| crystal | case | functional | remark | orders of magnitude by which uptake on W(110) is faster than on Si3N4 at 150 °C | orders of magnitude by which uptake on W(110) is faster than on Si3N4 at 250 °C | orders of magnitude by which uptake on W(110) is faster than on Si3N4 at 350 °C |
|---|---|---|---|---|---|---|
| bare W(110) surface versus an amorphous Si3N4 surface with 4.3 NH2 per nm² and 4.3 NH per nm² | initial uptake of tricarbonyl(cycloheptatriene)molybdenum after the inhibitor bis(dimethylamino)dimethylsilane (100 Pa; a full layer wherever it stays), P_prec = 10 Pa | transition-state theory on optB88-vdW//r2SCAN+rVV10 (no better than guessing on published processes) | r2SCAN+rVV10 missed its lab check on sticking probabilities; first steps on ideal surfaces, not a film's selectivity; one patch of a glass that a learned potential made; the slab has a lower form; this approach missed its lab check on selectivity; uptake on W(110) is rough | -5.6 | -5.2 | -4.9 |